{"compound": "Lu5Ga3O", "space_group": "Fmmm", "system": "neutral Ga vacancy (9-fold site), 36-atom cell", "method": "DFT-r2SCAN", "average displacement of first-nearest-neighbor atoms away from the defect site [Å]": 0.018, "largest displacement of a host atom [Å]": 0.073}
{"compound": "ordered MgSn0.5Si0.5As2", "space_group": "I-4", "system": "(100) surface plane, 15.0 Å film", "method": "DFT-PBEsol", "ionization potential [eV]": 4.96}
{"compound": "Au2RuY3", "space_group": "P4/mmm", "system": "(101) surface plane, 9.9 Å film", "method": "DFT-r2SCAN", "E_vac − E_F [eV]": 3.23}
{"compound": "Ga3Ni2Mn", "space_group": "P4/mmm", "system": "(110) surface plane, 3.9 Å film", "method": "DFT-r2SCAN", "D(E) averaged from about 0.2 eV below to about 0.2 eV above E_F [states/eV per atom]": 0.515, "spin polarization around the Fermi energy [%]": -20.93, "largest atomic spin magnetic moment [μB]": 4.121}
{"compound": "La2Zn2In", "space_group": "P4/mbm", "system": "neutral La interstitial, 30-atom cell, from the pure elements", "method": "WC", "remark": "doubtful: it includes the strain energy of another functional's geometry", "formation energy [eV]": 1.51}
{"compound": "zirconium disulfide", "system": "sulfur-site selenium (Se_S) in a sheet, 5.56% Se", "method": "DFT-PBEsol", "E_vac − E_CBM [eV]": 5.33}
{"compound": "Pd8BaP2", "space_group": "C2/m", "system": "(001) surface plane, 22.5 Å film", "method": "HISS", "remark": "doubtful: it includes the strain energy of another functional's geometry", "surface energy [J m⁻²]": 1.03}
{"compound": "Sn2AuNi", "space_group": "Pmmn", "method": "DFT-PBEsol", "cell volume per atom [Å³ per atom]": 19.6}
{"compound": "Rh4Co", "space_group": "I4/m", "system": "(110) surface, 12.5 Å film", "method": "HISS", "D(E) averaged from about 0.2 eV below to about 0.2 eV above E_F [states/eV per atom]": 0.370, "spin polarization around the Fermi energy [%]": -40.73, "largest atomic spin magnetic moment [μB]": 2.506}
{"compound": "SrNi2Ga2", "system": "(001) film, about 9 Å thick (on the ordered crystal's own axes), with Rh for the outermost Ni", "method": "DFT-PBEsol", "nearest-neighbor distance averaged over all atoms [Å]": 2.480, "thickness excluding van der Waals radii [Å]": 8.696, "nearest-neighbor distance between a substituted site and the rest of the film [Å]": 2.366}
{"compound": "ReHf14Te10", "space_group": "I4/m", "method": "r²SCAN+rVV10", "D(E) averaged from about 0.4 eV below to about 0.4 eV above E_F [states/eV per atom]": 0.401}
{"compound": "CrW", "space_group": "P4/nmm", "system": "(001) surface plane, 6.0 Å film", "method": "MS-PBEl", "E_vac − E_F [eV]": 4.30}
{"compound": "CuO2Br", "space_group": "R-3m", "system": "(11-20) surface plane, 6.3 Å film", "method": "HISS", "largest atomic spin magnetic moment [μB]": 0.815}
{"compound": "Pd2Te", "space_group": "I4/mmm", "system": "(001) surface plane, 4.1 Å film", "method": "DFT-r2SCAN", "surface energy [J m⁻²]": 1.29}
{"compound": "Cd2OS", "space_group": "Pnma", "system": "cadmium-site copper (Cu_Cd) (4-fold site), 1 in 16", "method": "r²SCAN+D4", "substitutional energy [eV]": 1.57}
{"compound": "Sc6ZnAl5", "space_group": "Cmmm", "system": "(010) surface, 14.2 Å film", "method": "DFT-r2SCAN", "E_vac − E_F [eV]": 3.73}
{"compound": "BiAu4Ba", "space_group": "F-43m", "system": "gold-site gallium (Ga_Au), 1 in 16", "method": "PET-MAD-S 1.6 (machine-learned potential)", "substitutional energy [eV]": -0.18}
{"compound": "AgNCO", "space_group": "R-3", "system": "neutral carbon-site vacancy (V_C), 24-atom cell", "method": "r²SCAN+D4", "net μ_spin per cell [μB]": 2, "largest atomic spin magnetic moment [μB]": 0.510}
{"compound": "CoHf3Si3", "space_group": "C2/m", "method": "DFT-r2SCAN", "remark": "doubtful: the average over energy may be far from the value at the Fermi level itself, and can even change the other way", "D(E) averaged from about 0.4 eV below to about 0.4 eV above E_F [states/eV per atom]": 0.468}
{"compound": "InCaB2O6", "space_group": "R-3", "system": "boron-site carbon (C_B), 1 in 8", "method": "DFT-HSE06", "D(E) averaged from about 0.4 eV below to about 0.4 eV above E_F [states/eV per atom]": 0.300}
{"compound": "Mg4RhNi", "space_group": "I422", "system": "neutral Ni-on-Mg antisite, 24-atom cell", "method": "DFT-r2SCAN", "D(E) averaged from about 0.4 eV below to about 0.4 eV above E_F [states/eV per atom]": 0.537}
{"compound": "Ni6PdCo", "space_group": "Cmmm", "system": "nickel-site gold (Au_Ni) (site 3 of 3), 1 in 24", "method": "DFT-r2SCAN", "lattice parameter a [Å]": 5.066, "b [Å]": 7.109, "lattice parameter c [Å]": 5.095, "⟨d⟩ from the doped site to its 12 NNs [Å]": 2.582, "change in average atomic volume [%]": 2.414}
{"compound": "CuK4CsO2Se", "space_group": "P4/mmm", "system": "oxygen-site fluorine (F_O), 1 in 8", "method": "DFT-PBEsol", "remark": "doubtful: the moment doesn't fit the electron count, so bands are partly filled on this k-mesh", "theoretical widest band gap in the vicinity of the Fermi level [eV]": 0.802, "theoretical energy gap between occupied and unoccupied states [eV]": 0.000}
{"compound": "ordered Mg0.4Cd0.6S0.2Se0.8", "space_group": "Imm2", "method": "DFT-r2SCAN", "theoretical widest band gap in the vicinity of the Fermi level [eV]": 1.844, "theoretical energy gap between occupied and unoccupied states [eV]": 1.844}
{"compound": "In3Se4", "space_group": "C2/m", "method": "HSE03", "theoretical energy band gap [eV]": 0.00, "expt.": "In3Se4 (phase not stated): optical gap = 0.55 eV (approximate, self-doped n-type)"}
{"compound": "AgAu5Sb", "space_group": "P4/mmm", "system": "neutral gold-site vacancy (V_Au) (10-fold site), 28-atom cell", "method": "TM", "D(E) averaged from about 0.4 eV below to about 0.4 eV above E_F [states/eV per atom]": 0.370}
{"compound": "MgInAl", "space_group": "P4/nmm", "system": "(100) surface, 7.7 Å film", "method": "SevenNet-0 (machine-learned potential)", "surface energy [J m⁻²]": 0.51}
{"compound": "MoNaO2", "space_group": "P-1", "system": "molybdenum-site tantalum (Ta_Mo) (site 2 of 2), 1 in 8", "method": "DFT-PBEsol", "remark": "doubtful: the cells may differ in a second way, such as a distortion that only some of them made, so their differences needn't come from the stated change", "lattice parameter a [Å]": 5.855, "b [Å]": 5.809, "lattice parameter c [Å]": 6.681, "⟨d⟩ from the doped site to its 6 NNs [Å]": 2.121, "change in average atomic volume [%]": 0.869}
{"compound": "MgZrCo2", "space_group": "Fm-3m", "method": "DFT-HSE06", "remark": "doubtful: it includes the strain energy of another functional's geometry", "enthalpy of formation [eV/atom]": 0.01}
{"compound": "TlBr", "space_group": "Cmcm", "system": "sheet, 1 layer", "method": "rev-vdW-DF2", "ionization potential [eV]": 5.47}
{"compound": "HfSbTe", "space_group": "Immm", "method": "SevenNet-0 (machine-learned potential)", "remark": "doubtful: it relaxed to a cell whose proportions differ from the given one's by over 8%", "wavenumber of the lowest-lying optical phonon at the Brillouin zone centre (negative if imaginary) [cm^-1]": 50.96}
{"compound": "B2 uranium arsenide", "system": "(110) surface plane, 9.8 Å film", "method": "HSEsol", "remark": "doubtful: it includes the strain energy of another functional's geometry", "surface energy [J m⁻²]": 0.98}